Crystal, Symmetry, System, Method, Remark, Result
(110) CsCl-type neptunium arsenide surface, "Pm-3m, No. 221", 12.1 Å film, PBEsol, -, nearest-neighbor distance averaged over all atoms 2.934 Å; extent of the slab's atomic coordinates along the surface normal 10.05 Å; minimum atomic pair distance r_min 2.870 Å
Mn2CoZn, -, "(110)-oriented film, about 8 Å thick, with Ge for the outermost Zn", PBEsol, doubtful, nearest-neighbor distance averaged over all atoms 2.386 Å; thickness excluding van der Waals radii 6.643 Å; distance from a substituted site to the nearest host atom in the film 2.393 Å
Ag2CuAl4, Imm2, "(110) surface, 11.3 Å film", r2SCAN, -, nearest-neighbor distance averaged over all atoms 2.697 Å; extent of the slab's atomic coordinates along the surface normal 9.383 Å; minimum atomic pair distance r_min 2.556 Å
(100) Hf2NiZnN surface, "P4/nmm, No. 129", 6.8 Å film, r2SCAN, -, nearest-neighbor distance averaged over all atoms 2.304 Å; extent of the slab's atomic coordinates along the surface normal 5.654 Å; minimum atomic pair distance r_min 2.065 Å
CaGe3, -, "(101)-oriented film, about 13 Å thick, with Si for the outermost Ge", PBEsol, -, nearest-neighbor distance averaged over all atoms 2.660 Å; thickness excluding van der Waals radii 11.42 Å; distance from a substituted site to the nearest host atom in the film 2.469 Å
(10-11) hexagonal Fe3Ge surface, -, 9.0 Å film, PBEsol, -, nearest-neighbor distance averaged over all atoms 2.418 Å; extent of the slab's atomic coordinates along the surface normal 8.107 Å; minimum atomic pair distance r_min 2.357 Å
LaGe (lanthanum monogermanide), "Cmcm, No. 63", "(100) facet, 9.1 Å film", r2SCAN, -, nearest-neighbor distance averaged over all atoms 2.791 Å; extent of the slab's atomic coordinates along the surface normal 7.110 Å; minimum atomic pair distance r_min 2.448 Å
(110) V8Mo3 surface, "C2/m, No. 12", 7.9 Å film, r2SCAN, -, nearest-neighbor distance averaged over all atoms 2.467 Å; extent of the slab's atomic coordinates along the surface normal 7.030 Å; minimum atomic pair distance r_min 2.351 Å
(110) Y4RuCu3 surface, "P4/mmm, No. 123", 9.6 Å film, r2SCAN, -, nearest-neighbor distance averaged over all atoms 2.818 Å; extent of the slab's atomic coordinates along the surface normal 7.480 Å; minimum atomic pair distance r_min 2.760 Å
Au5Cu4, -, "(001)-oriented film, about 7 Å thick, with Ag for the outermost Au", PBEsol, -, nearest-neighbor distance averaged over all atoms 2.576 Å; thickness excluding van der Waals radii 5.557 Å
(0001) Mg2Sc2Ag3 surface, "R-3m, No. 166", 7.1 Å film, r2SCAN, -, nearest-neighbor distance averaged over all atoms 2.851 Å; extent of the slab's atomic coordinates along the surface normal 5.578 Å; minimum atomic pair distance r_min 2.789 Å
(11-20) VCo2Si3 surface, "R3m, No. 160", 3.7 Å film, r2SCAN, -, nearest-neighbor distance averaged over all atoms 2.200 Å; extent of the slab's atomic coordinates along the surface normal 2.023 Å; minimum atomic pair distance r_min 2.139 Å
(010) Ti2TaMo6 surface, "C2/m, No. 12", 19.8 Å film, r2SCAN, -, nearest-neighbor distance averaged over all atoms 2.665 Å; extent of the slab's atomic coordinates along the surface normal 17.60 Å; minimum atomic pair distance r_min 2.626 Å
(100) Ta5Pt surface, "C2/m, No. 12", 9.6 Å film, r2SCAN, -, nearest-neighbor distance averaged over all atoms 2.762 Å; extent of the slab's atomic coordinates along the surface normal 7.924 Å; minimum atomic pair distance r_min 2.723 Å
FeCoSi, -, "(010) film, about 7 Å thick, with Hf for the outermost Co", PBEsol, -, nearest-neighbor distance averaged over all atoms 2.314 Å; thickness excluding van der Waals radii 7.084 Å; distance from a substituted site to the nearest host atom in the film 2.529 Å
(110) cubic double perovskite BYNO surface, -, 11.9 Å film, r2SCAN, -, nearest-neighbor distance averaged over all atoms 2.156 Å; extent of the slab's atomic coordinates along the surface normal 11.35 Å; minimum atomic pair distance r_min 1.833 Å
LaNiO3, C2/c, "(010) surface, 10.9 Å film", PBEsol, -, nearest-neighbor distance averaged over all atoms 1.984 Å; extent of the slab's atomic coordinates along the surface normal 10.15 Å; minimum atomic pair distance r_min 1.831 Å
TiTaMoRh, F-43m, "(110) surface, 6.6 Å film", r2SCAN, -, nearest-neighbor distance averaged over all atoms 2.660 Å; extent of the slab's atomic coordinates along the surface normal 4.403 Å; minimum atomic pair distance r_min 2.633 Å
LiTl2TiCl6, -, "(10-10)-oriented film, about 12 Å thick (on the ordered crystal's own axes), with F for the outermost Cl", PBEsol, -, nearest-neighbor distance averaged over all atoms 2.398 Å; thickness excluding van der Waals radii 8.685 Å; distance from a substituted site to the nearest host atom in the film 1.862 Å
(001) ScMnGe surface, "P4/nmm, No. 129", 13.4 Å film, PBEsol, -, nearest-neighbor distance averaged over all atoms 2.565 Å; extent of the slab's atomic coordinates along the surface normal 10.94 Å; minimum atomic pair distance r_min 2.479 Å
(100) Pt4Cu3 surface, "I4/mmm, No. 139", 4.1 Å film, r2SCAN, -, nearest-neighbor distance averaged over all atoms 2.519 Å; extent of the slab's atomic coordinates along the surface normal 2.671 Å; minimum atomic pair distance r_min 2.385 Å
Sc2RhPd, P4/mmm, "(110) surface, 11.3 Å film", r2SCAN, -, nearest-neighbor distance averaged over all atoms 2.731 Å; extent of the slab's atomic coordinates along the surface normal 9.230 Å; minimum atomic pair distance r_min 2.603 Å
Ti4Mo, I4/m, "(100) surface, 7.2 Å film", r2SCAN, -, nearest-neighbor distance averaged over all atoms 2.638 Å; extent of the slab's atomic coordinates along the surface normal 6.033 Å; minimum atomic pair distance r_min 2.564 Å
(111) Cs2NpBr6 surface, "Fm-3m, No. 225", 6.3 Å film, PBEsol, -, nearest-neighbor distance averaged over all atoms 2.948 Å; extent of the slab's atomic coordinates along the surface normal 3.148 Å; minimum atomic pair distance r_min 2.739 Å
(001) Ca2CdO3 surface, "Immm, No. 71", 20.0 Å film, HSE06, -, nearest-neighbor distance averaged over all atoms 2.326 Å; extent of the slab's atomic coordinates along the surface normal 18.23 Å; minimum atomic pair distance r_min 2.240 Å
TaCo3, P63/mmc, "(0001) surface, 8.2 Å film", r2SCAN, -, nearest-neighbor distance averaged over all atoms 2.485 Å; extent of the slab's atomic coordinates along the surface normal 6.224 Å; minimum atomic pair distance r_min 2.452 Å
(110) Ti5CrRh4 surface, "P4/mmm, No. 123", 6.3 Å film, PBEsol, -, nearest-neighbor distance averaged over all atoms 2.583 Å; extent of the slab's atomic coordinates along the surface normal 4.552 Å; minimum atomic pair distance r_min 2.518 Å
(11-20) CoNiCu2 surface, "R-3m, No. 166", 3.7 Å film, PBEsol, -, nearest-neighbor distance averaged over all atoms 2.345 Å; extent of the slab's atomic coordinates along the surface normal 2.427 Å; minimum atomic pair distance r_min 2.135 Å
(110) Y5AgIn4 surface, "P4/mmm, No. 123", 10.0 Å film, r2SCAN, -, nearest-neighbor distance averaged over all atoms 3.167 Å; extent of the slab's atomic coordinates along the surface normal 7.815 Å; minimum atomic pair distance r_min 2.946 Å
ZnAlPS, -, "(11-20)-oriented film, about 13 Å thick (on the ordered crystal's own axes), with Sb for the outermost P", PBEsol, -, nearest-neighbor distance averaged over all atoms 2.315 Å; thickness excluding van der Waals radii 12.85 Å; distance from a substituted site to the nearest host atom in the film 2.535 Å
CaLa2Cu2O6, I4/mmm, "(101) surface, 3.7 Å film", r2SCAN, -, nearest-neighbor distance averaged over all atoms 2.088 Å; extent of the slab's atomic coordinates along the surface normal 3.950 Å; minimum atomic pair distance r_min 1.904 Å
Tl2MnSiSe4, I-42m, "(100) surface, 7.9 Å film", HSE06, not the ground state, nearest-neighbor distance averaged over all atoms 2.553 Å; extent of the slab's atomic coordinates along the surface normal 6.640 Å; minimum atomic pair distance r_min 2.262 Å